DFT results

Calculations on the (100) facet of NiPt₇ in P4̄3m, #215 with r2SCAN meta-GGA yield a vacuum work function of 5.63 eV. Calculations on the (112̄2) facet of CGe₃Sr₂Th₃ in P6₃/mcm, #193 with r2SCAN meta-GGA yield a surface formation energy of 0.97 J m⁻². With r2SCAN meta-GGA, we obtain for NaCl-type zinc sulfide a magnetization M of 0.00 μB/atom. With HSE06, as a correction to r²SCAN+rVV10, we obtain for the (0001) surface of KMg4SbTe3 in P-3m1 (remark: about 0.4 eV less on a face of like energy) a HSE06 ionisation potential (IP) of 2.09 eV and an electron affinity (EA) from the HSE06 hybrid functional of 0.33 eV. With r²SCAN+rVV10, we obtain for an Agᵢ center in HgSSeZn in R3m, #160 (remark: may include the filling of a band) a binding energy Eb of one inserted Ag atom of -1.73 eV. With r²SCAN+U, we obtain for the (001) facet of Al₂Be₂MnNiO₈ in P2₁/c, #14 (remark: may be polar) a surface formation energy of 1.92 J m⁻². Calculations on Fe₆GaSb₃ in P4/mmm, #123 with r2SCAN meta-GGA yield a B0 of 84 GPa. With r²SCAN+rVV10, we obtain for InNbO₃ in R3m, #160 a mass density of 6.29 g cm⁻³, an energy relative to competing phases of 175 meV/atom and a cohesive energy of the solid of 5.81 eV/atom. With r2SCAN meta-GGA, we obtain for AlRh₂Zn in Fm3̄m, #225 a B0 of 208 GPa. With r2SCAN meta-GGA, we obtain for Ti8Mo9Al47 in Pmmm (remark: the magnetic order is undecided) a magnetization M of 0.03 μB/atom. With HSE06 hybrid DFT, we obtain for NaO₆SbSr₃ in C2/c, #15 a computed energy band gap of 4.35 eV. With r²SCAN+rVV10, we obtain for the (110) facet of MnPV in P4/nmm, #129 a surface formation energy of 1.97 J m⁻². Calculations on fct iron platinum with r2SCAN meta-GGA yield a mass density of 14.99 g cm⁻³, an energy relative to competing phases of -49 meV/atom, a cohesive energy of the solid of 5.50 eV/atom and a DOS(EF) of 0.62 per eV per atom. In experiments on FePt (tetraferroplatinum, P4/mmm), the density is 15.07 g/cm³. Calculations on an Agᵢ center in GeHgMgTe₄ in I4̄, #82 with r²SCAN+rVV10 yield a difference in total cell magnetic moment (with minus without one interstitial Ag atom) of 0.00 μB. With r2SCAN meta-GGA, we obtain for IrPt4 in R-3m a magnetization M of 0.00 μB/atom. With r2SCAN meta-GGA, we obtain for B2 MnNi in Pm3̄m, #221 an average formation energy E_f for a vacancy set of 1.29 eV. With r2SCAN meta-GGA, we obtain for BaMgP₁₂Th₁₀ in P6₃/mmc, #194 a formation energy from the elements of -1.62 eV/atom. Calculations on Ba₂F₃LuO₆Si₂ in P4/mmm, #123 with r²SCAN+U ΔSCF, scaled to measurement yield an est. first 4f-to-5d transition energy of Ce(III) in absorption of 3.39 eV. With r2SCAN meta-GGA, we obtain for Co₅Pa in F4̄3m, #216 a mass density of 10.89 g cm⁻³, a cohesive energy of the solid of 5.00 eV/atom and a DOS(EF) of 1.61 per eV per atom. Calculations on ZrCu5 in F-43m (face: (1 0 0)) with a learned potential, on slabs that it relaxed and DFT didn't yield a ⟨γ⟩_Wulff (MLIP-relaxed slabs, not DFT-relaxed) of 2.03 J m⁻², a relative area of the predominant {hkl} family on the equilibrium crystal shape (ECS), from MLIP-optimized slabs without DFT reoptimization of 31 %, a flatness of the Wulff polyhedron based on surface slabs relaxed only with a machine-learned force field of 1, an equilibrium morphology elongation (slabs optimised with an ML potential, not with DFT) of 1, a Wulff shape sphericity (MLIP-relaxed slabs, no DFT relaxation) of 0.98 and a proportion of the equilibrium habit covered by {100} faces, based on MLP-relaxed slabs without DFT re-relaxation of 10 %. Calculations on O₂₂P₆PtSb₂ in R3̄, #148 with r²SCAN+rVV10 yield a magnetization M of 0.00 μB/atom. Calculations on the (100) facet of Pd₂Y in Fd3̄m, #227 with r2SCAN meta-GGA yield a vacuum work function of 3.50 eV. With r2SCAN meta-GGA, we obtain for C₅CrTa₅W in P4/nmm, #129 a mass density of 14.08 g cm⁻³, an energy relative to competing phases of 10 meV/atom, a cohesive energy of the solid of 8.01 eV/atom and a DOS(EF) of 0.28 per eV per atom. With r2SCAN meta-GGA, we obtain for Mg7Al22O40 in C2 a formation energy from the elements of -3.25 eV/atom. With RPBE, we obtain for the (001) facet of Bi₂MoTi₄W in P4/mmm, #123 a DFT (RPBE) adsorption energy for H* of -0.63 eV. Calculations on Gd₂GeO₅ in P2₁/c, #14 with r2SCAN meta-GGA (remark: the magnetic order is undecided) yield a maximum local magnetic moment of 6.86 μB, a magnetization of 0.00 T and a lowest energy among non-FM spin configurations, referenced to FM of -2 meV per magnetic atom. With r2SCAN meta-GGA, we obtain for Ag₂B₄O₇ in P31m, #157 (ISPIN = 1) a mass density of 4.22 g cm⁻³ and a cohesive energy of the solid of 5.82 eV/atom. Calculations on CsP₂Pd₄Si₂Th in P4/mmm, #123 with r2SCAN meta-GGA yield a B0 of 54 GPa. Calculations on Al₄NaNb₄O₂₄Sr₇ in P4̄3m, #215 with r2SCAN meta-GGA yield a computed energy band gap of 0.00 eV. Calculations on Be₂S₂₄Zn₂₃ in P1, #1 with HSE06 hybrid DFT yield a computed energy band gap of 3.06 eV. With DFT-LDA, we obtain for a Cᵢ center in Ni₄Sb₂Zr in P4₂/mnm, #136 a binding energy Eb of one inserted C atom of -1.68 eV, a change in cell volume induced by one extra carbon atom of 9.0 Å3 and a difference in total cell magnetic moment (with minus without one interstitial C atom) of 0.00 μB. With r2SCAN meta-GGA, we obtain for Co₂IrPd₆Pt in P4/mmm, #123 a mass density of 13.34 g cm⁻³, an energy relative to competing phases of 35 meV/atom, a cohesive energy of the solid of 4.70 eV/atom and a DOS(EF) of 1.06 per eV per atom.